Computed values

crystal & space group & case & functional & remark & result & lab value \\
\hline
Zn2SSe & P-4m2 & - & r2SCAN meta-GGA & - & calculated widest gap in the density of states around EF 2.251 eV; calculated HOMO-LUMO energy gap ΔEHL 2.251 eV & - \\
In6P5As & C222 & - & PBEsol0 & - & calculated widest gap in the density of states around EF 1.773 eV; calculated HOMO-LUMO energy gap ΔEHL 1.773 eV & - \\
ZrNbC2 & R-3m & substitutional Mn impurity at the Nb site (Mn(Nb)), substituted fraction x = 1/7 & DFT (PBE) & doubtful: it includes the strain energy of another functional's geometry & ΔE_sub 2.58 eV & - \\
(010) In3GaN4 surface & Cm & t_film = 6.9 Å & DFT (PBEsol) & - & surface energy per unit area 1.42 J/m² & - \\
α-MoTe2 & - & two-dimensional crystal, 2 layers thick & rev-vdW-DF2 & - & IP 5.07 eV & MoTe2 (P63/mmc): ionisation energy 4.9 eV ((0001) face, photoemission) \\
In2SeS & R3m & two-dimensional crystal, 2 layers thick & DFT-LDA & - & calculated band gap 1.04 eV & - \\
CdZnTe2 & P3m1 & neutral missing Te atom (v(Te)) (next to 1 Cd and 3 Zn), 36-atom cell, chemical potentials of the pure elements & PET-MAD-S 1.6+D3(BJ) (machine-learned potential) & - & E_form 3.46 eV & - \\
Ni2SbPS6 & P31m & - & rev-vdW-DF2 & - & formation energy per atom -0.31 eV atom⁻¹ & - \\